DFT results

We ran r2SCAN meta-GGA on Zr3Pt4 (space group R-3) and found that its net spin moment is 0.00 μ_B/atom.
When Sc₅Pt₃ (space group P6₃/mcm) is calculated with r2SCAN meta-GGA, the net spin moment is 0.00 μ_B/atom.
We ran r2SCAN+rVV10 on zinc sulfide (ZnS) (space group R3̄m) and found that its net spin moment is 0.00 μ_B/atom.
We ran r2SCAN meta-GGA on CeMo₃Ru₃B₅ (space group P6̄) and found that its net spin moment is 0.00 μ_B/atom.
When chalcopyrite magnesium silicon phosphide is calculated with r2SCAN meta-GGA, the net spin moment is 0.00 μ_B/atom.
When CsLiF₂ (space group C2/c) is calculated with DFT (PBE), the net spin moment is 0.00 μ_B/atom.
We ran DFT (PBE) on YRhAl₄ (space group Cmcm) and found that its net spin moment is 0.00 μ_B/atom.
We ran r2SCAN+rVV10 on CuCd₂InSe₄ (space group Cm) and found that its net spin moment is 0.00 μ_B/atom.